First-principles data

1. antifluorite sodium telluride, at 4 GPa: AM05 (remark: doubtful) hole mass (harmonic mean over directions) 0.626 m_e
2. magnesium germanium nitride (MgGeN2) [R-3m, rhombohedral]: PW91 volume 10 Å³ per atom
3. purple gold (AuAl2): revTPSS formation energy -0.3 eV per atom; vs observed: formation enthalpy -30.2 kcal/mol (298 K)
4. TaTiC [R3m, rhombohedral]: MACE-MPA-0 (machine-learned potential) volume 13 Å³ per atom
5. AlB2-type scandium diboride [P6/mmm, hexagonal], -0.8% biaxial strain in the (10-10) plane: GGA-PBEsol calculated band gap 0.0 eV; vs observed: unstrained ScB2 (P6/mmm): band gap 0 eV (a metal, no gap)
6. TlLiGe [F-43m, cubic]: GGA-PBEsol volume 22 Å³ per atom
7. NbTiC2 [I41/amd, tetragonal]: r²SCAN (remark: without LO-TO splitting) highest zone-center phonon 627 cm⁻¹
8. CaZn5 [P6/mmm]: GGA-PBEsol formation energy -0.2 eV per atom; vs observed: formation enthalpy -138.1 kJ/mol (ξ)